Simulation summary

Within HSE06 with spin–orbit coupling, hole carriers in InB$_3$O$_6$ (C2, monoclinic) is found to have a 600 K Seebeck coefficient when doped to 1e+18 carriers per cubic centimeter of 731 uV/K, a 600 K Seebeck coefficient when doped to 1e+19 carriers per cubic centimeter of 533 uV/K, a 600 K Seebeck coefficient when doped to 1e+20 carriers per cubic centimeter of 337 uV/K and a 600 K Seebeck coefficient when doped to 1e+21 carriers per cubic centimeter of 156 uV/K. Within r²SCAN with spin–orbit coupling, electrons in the conduction band of α-BaHf(PO$_4$)$_2$ is found to have a 600 K Seebeck coefficient when doped to 1e+18 carriers per cubic centimeter of -710 uV/K, a 600 K Seebeck coefficient when doped to 1e+19 carriers per cubic centimeter of -512 uV/K, a 600 K Seebeck coefficient when doped to 1e+20 carriers per cubic centimeter of -317 uV/K and a 600 K Seebeck coefficient when doped to 1e+21 carriers per cubic centimeter of -133 uV/K. Within r²SCAN with spin–orbit coupling, electrons in the conduction band of Cu$_2$CdGeTe$_2$Se$_2$ (C2, monoclinic) (remark: The undoped crystal's own electrons and holes change the coefficient by 10 μV/K or more up to 10¹⁹ per cm³ at 600 K and up to 10¹⁹ at 900 K, and the second set's often at heavier doping and lower temperature too. Those values hang on the gap, and on giving electrons and holes the same relaxation time. r2SCAN usually makes a gap too narrow. HSE06 gives these bands a gap of 0.69 eV) is found to have a 600 K Seebeck coefficient when doped to 1e+18 carriers per cubic centimeter of -160 uV/K, a 600 K Seebeck coefficient when doped to 1e+19 carriers per cubic centimeter of -201 uV/K and a 600 K Seebeck coefficient when doped to 1e+20 carriers per cubic centimeter of -115 uV/K. Within r²SCAN with spin–orbit coupling, electrons in the conduction band of Cu$_2$CdSnTe$_2$S$_2$ (Fmm2, orthorhombic) (remark: The undoped crystal's own electrons and holes change the coefficient by 10 μV/K or more up to 10¹⁸ per cm³ at 300 K, up to 10¹⁹ at 600 K and up to 10²⁰ at 900 K, and the second set's often at heavier doping and lower temperature too. Those values hang on the gap, and on giving electrons and holes the same relaxation time. r2SCAN usually makes a gap too narrow. HSE06 gives these bands a gap of 0.53 eV) is found to have a 600 K Seebeck coefficient when doped to 1e+18 carriers per cubic centimeter of -69 uV/K, a 600 K Seebeck coefficient when doped to 1e+19 carriers per cubic centimeter of -118 uV/K and a 600 K Seebeck coefficient when doped to 1e+20 carriers per cubic centimeter of -98 uV/K. Within r²SCAN with spin–orbit coupling, electrons in the conduction band of BaSnGeO$_5$ (C2/c, monoclinic) is found to have a 600 K Seebeck coefficient when doped to 1e+18 carriers per cubic centimeter of -450 uV/K, a 600 K Seebeck coefficient when doped to 1e+19 carriers per cubic centimeter of -256 uV/K and a 600 K Seebeck coefficient when doped to 1e+20 carriers per cubic centimeter of -95 uV/K. Within HSE06 with spin–orbit coupling, holes in BiZnO2F (P4mm) is found to have a 600 K Seebeck coefficient when doped to 1e+18 carriers per cubic centimeter of 667 uV/K, a 600 K Seebeck coefficient when doped to 1e+19 carriers per cubic centimeter of 469 uV/K, a 600 K Seebeck coefficient when doped to 1e+20 carriers per cubic centimeter of 270 uV/K and a 600 K Seebeck coefficient when doped to 1e+21 carriers per cubic centimeter of 85 uV/K. Electrons in the conduction band of Ag$_2$ZnGeSe$_4$ (I$\bar{4}$, tetragonal) was studied in HSE06 with spin–orbit coupling, where its 600 K Seebeck coefficient when doped to 1e+18 carriers per cubic centimeter equals -321 uV/K, its 600 K Seebeck coefficient when doped to 1e+19 carriers per cubic centimeter equals -145 uV/K and its 600 K Seebeck coefficient when doped to 1e+20 carriers per cubic centimeter equals -47 uV/K. Electrons in the conduction band of Li$_2$Ti$_6$O$_{13}$ (C2/m, monoclinic) was studied in HSE06 with spin–orbit coupling (remark: The electrons are so heavy that they may hop rather than move in bands, which the calculation assumes), where its 600 K Seebeck coefficient when doped to 1e+18 carriers per cubic centimeter equals -827 uV/K, its 600 K Seebeck coefficient when doped to 1e+19 carriers per cubic centimeter equals -629 uV/K, its 600 K Seebeck coefficient when doped to 1e+20 carriers per cubic centimeter equals -430 uV/K and its 600 K Seebeck coefficient when doped to 1e+21 carriers per cubic centimeter equals -230 uV/K. Within r²SCAN with spin–orbit coupling, holes in PdSe (P42/m) (remark: The undoped crystal's own electrons and holes change the coefficient by 10 μV/K or more up to 10²⁰ per cm³ at 300 K, up to 10²¹ at 600 K and up to 10²¹ at 900 K, and the second set's often at heavier doping and lower temperature too. Those values, of which some even have their sign reversed, hang on the overlap, and on giving electrons and holes the same relaxation time. r2SCAN can close a real gap. HSE06 gives these bands a gap of 0.29 eV) is found to have a 600 K Seebeck coefficient when doped to 1e+18 carriers per cubic centimeter of -8 uV/K, a 600 K Seebeck coefficient when doped to 1e+19 carriers per cubic centimeter of -4 uV/K, a 600 K Seebeck coefficient when doped to 1e+20 carriers per cubic centimeter of 30 uV/K and a 600 K Seebeck coefficient when doped to 1e+21 carriers per cubic centimeter of 102 uV/K. Within HSE06 with spin–orbit coupling, electrons in the conduction band of AgBiSCl$_2$ (Cmcm, orthorhombic) is found to have a 600 K Seebeck coefficient when doped to 1e+18 carriers per cubic centimeter of -580 uV/K, a 600 K Seebeck coefficient when doped to 1e+19 carriers per cubic centimeter of -382 uV/K, a 600 K Seebeck coefficient when doped to 1e+20 carriers per cubic centimeter of -192 uV/K and a 600 K Seebeck coefficient when doped to 1e+21 carriers per cubic centimeter of -50 uV/K. Electrons in YOF (Pnma) was studied in HSE06 with spin–orbit coupling, where its 600 K Seebeck coefficient when doped to 1e+18 carriers per cubic centimeter equals -513 uV/K, its 600 K Seebeck coefficient when doped to 1e+19 carriers per cubic centimeter equals -318 uV/K, its 600 K Seebeck coefficient when doped to 1e+20 carriers per cubic centimeter equals -149 uV/K and its 600 K Seebeck coefficient when doped to 1e+21 carriers per cubic centimeter equals -104 uV/K. Hole carriers in TlPt$_2$S$_3$ (P$\bar{3}$m1, trigonal) was studied in HSE06 with spin–orbit coupling, where its 600 K Seebeck coefficient when doped to 1e+18 carriers per cubic centimeter equals 675 uV/K, its 600 K Seebeck coefficient when doped to 1e+19 carriers per cubic centimeter equals 477 uV/K, its 600 K Seebeck coefficient when doped to 1e+20 carriers per cubic centimeter equals 284 uV/K and its 600 K Seebeck coefficient when doped to 1e+21 carriers per cubic centimeter equals 116 uV/K. Hole carriers in BaHfN$_2$ (P4/nmm, tetragonal) was studied in r²SCAN with spin–orbit coupling, where its 600 K Seebeck coefficient when doped to 1e+18 carriers per cubic centimeter equals 696 uV/K, its 600 K Seebeck coefficient when doped to 1e+19 carriers per cubic centimeter equals 499 uV/K, its 600 K Seebeck coefficient when doped to 1e+20 carriers per cubic centimeter equals 309 uV/K and its 600 K Seebeck coefficient when doped to 1e+21 carriers per cubic centimeter equals 144 uV/K. N-type conduction in CsZn2HP2O8 (Cmce) was studied in HSE06 with spin–orbit coupling, where its 600 K Seebeck coefficient when doped to 1e+18 carriers per cubic centimeter equals -495 uV/K, its 600 K Seebeck coefficient when doped to 1e+19 carriers per cubic centimeter equals -300 uV/K and its 600 K Seebeck coefficient when doped to 1e+20 carriers per cubic centimeter equals -125 uV/K. Within r²SCAN with spin–orbit coupling, electrons in CsSbS2 (P21/c) is found to have a 600 K Seebeck coefficient when doped to 1e+18 carriers per cubic centimeter of -612 uV/K, a 600 K Seebeck coefficient when doped to 1e+19 carriers per cubic centimeter of -414 uV/K, a 600 K Seebeck coefficient when doped to 1e+20 carriers per cubic centimeter of -216 uV/K and a 600 K Seebeck coefficient when doped to 1e+21 carriers per cubic centimeter of -37 uV/K. Within r²SCAN with spin–orbit coupling, hole carriers in BaGaSnH (P3m1, trigonal) (remark: The undoped crystal's own electrons and holes change the coefficient by 10 μV/K or more up to 10¹⁸ per cm³ at 600 K and up to 10¹⁹ at 900 K, and the second set's often at heavier doping and lower temperature too. Those values hang on the gap, and on giving electrons and holes the same relaxation time. r2SCAN usually makes a gap too narrow. HSE06 gives these bands a gap of 0.69 eV) is found to have a 600 K Seebeck coefficient when doped to 1e+18 carriers per cubic centimeter of 379 uV/K, a 600 K Seebeck coefficient when doped to 1e+19 carriers per cubic centimeter of 222 uV/K and a 600 K Seebeck coefficient when doped to 1e+20 carriers per cubic centimeter of 115 uV/K.